{"formula": "W self-diffusion along the Σ5 (310)[001] symmetric tilt grain boundary in bcc W", "xc": "r²SCAN", "remark": "this method missed its lab check", "vacancy formation energy Ev^f (W) [eV]": 2.45, "energy of formation of a W self-interstitial [eV]": 3.26}